Calculated properties

According to r²SCAN, rhombohedral lanthanum cobalt manganese oxide has a cell parameter a of 5.520 Å, a c-axis lattice parameter of 13.19 Å, a ρ_calc of 6.980 g/cm3, a mean distance to the closest neighbouring atom of 2.024 Å and a shortest interatomic distance of 1.905 Å.
According to GGA-PBEsol, NbFe2In (No. 225) has a bulk elastic modulus of 213 GPa.